compound, space group, case, theory, remark, result
TaC, Fm-3m, "V_Ta–Br complex, Br at Ta vacancy, 5 Ta and 9 C neighbours, host C displaced off lattice sites, vacancy formation included, Br₂ gas and elemental Ta references", DFT (r2SCAN), not checked against measurements, solution energy without ZPE correction 8.94 eV; ZPE-corrected solution energy 8.98 eV
an extra Rh atom in amorphous SiOₓ with x = 1.5, -, "charge 0, mean over cells' lowest sites", DFT (r2SCAN), not checked against measurements; the glass is a bond-switching model; the glass settled further in some cells, solution energy with respect to elemental bulk Rh 1.38 eV; dissolution energy with respect to a free Rh atom -4.02 eV
Sn_i in a-C:H with 36 at.% H, -, "q = +1, EF = Eg/2 above the VBM, average of the lowest-energy sites of all cells", DFT (r2SCAN), not checked against measurements; the glass is a bond-switching model; charge or spin leaves the guest in some cells, solution energy with respect to elemental bulk Sn 2.77 eV; dissolution energy with respect to a free Sn atom -0.36 eV
Ni₃Si, Pm-3m, Ta(Ni) defect, optB86b-vdW on r2SCAN geometries, not checked against measurements, "Ta impurity formation energy, referenced to bulk Ta and bulk Ni 0.96 eV"
Os, P6₃/mmc, substitutional vanadium atom, optB86b-vdW on r2SCAN geometries, not checked against measurements, V defect formation energy (reference: elemental bulk V) -0.86 eV
additional Fe atom in organosilicate glass (SiCOH) with a 25% fraction of CH₂ bridging groups, -, "q = -1, EF = Eg/2 above the VBM, average of the lowest-energy sites of all cells", HSE06 on r2SCAN geometries, not checked against measurements; the glass is a bond-switching model, dissolution energy with respect to a free Fe atom 0.84 eV
Ni₂Al₃, P-3m1, "Fᵢ defect, energetically preferred site: F bonded to 2 Al, host Ni pushed off lattice sites, F from HF, H₂ released", RPBE on rescaled r2SCAN geometries, not checked against measurements, solution energy without ZPE correction 0.56 eV; ZPE-corrected solution energy (ZPE from r2SCAN) 0.51 eV
an extra Co atom in amorphous ZrSiO4, -, "charge +3, Fermi level at mid-gap, mean over cells' lowest sites", r2SCAN+rVV10 on r2SCAN geometries, not checked against measurements; a learned potential made the glass, solution energy with respect to elemental bulk Co 1.83 eV; dissolution energy with respect to a free Co atom -3.07 eV
RhAl, Pm-3m, Cd(Al) defect, PBEsol on r2SCAN geometries, not checked against measurements, "Cd impurity formation energy, referenced to bulk Cd and bulk Al 1.99 eV"
V2N, P-31m, "Rh on V's site, rich limits set by the pure elements or spontaneous vacancies, ignoring other compounds", optB86b-vdW on r2SCAN geometries, not checked against measurements, "solution energy of Rh under V-rich conditions, relative to bulk Rh 2.27 eV; solution energy of Rh under N-rich conditions, relative to bulk Rh 0.62 eV"
Nb₄N₃, I4/mmm, "Fe(Nb) defect, most stable of the symmetry-inequivalent sites, chemical-potential limits from the pure elements or the onset of spontaneous vacancies, other compounds neglected", DFT (r2SCAN), not checked against measurements, "solution energy of Fe under Nb-rich conditions, relative to bulk Fe 1.87 eV; solution energy of Fe under N-rich conditions, relative to bulk Fe 0.24 eV"
an extra Ca atom in phosphosilicate glass with one P to eight Si, -, "charge +1, Fermi level at mid-gap, mean over cells' lowest sites", DFT (r2SCAN), not checked against measurements; the glass is a bond-switching model; charge or spin leaves the guest in some cells, solution energy with respect to elemental bulk Ca -1.59 eV; dissolution energy with respect to a free Ca atom -3.69 eV
W, Im-3m, Bi(W) defect, DFT (r2SCAN), not checked against measurements, Bi defect formation energy (reference: elemental bulk Bi) 3.94 eV
Ta₂C, P-3m1, Rh(C) defect, RPBE on r2SCAN geometries, not checked against measurements, dissolution energy of Rh with bulk Rh and diamond as reference states 6.08 eV
NbN, P-6m2, Rh(Nb) defect, PBEsol on r2SCAN geometries, not checked against measurements, "Rh impurity formation energy, referenced to bulk Rh and bulk Nb 3.71 eV"
TiSi₂, Cmcm, Irᵢ defect, DFT (r2SCAN), not checked against measurements, Ir defect formation energy (reference: elemental bulk Ir) 0.57 eV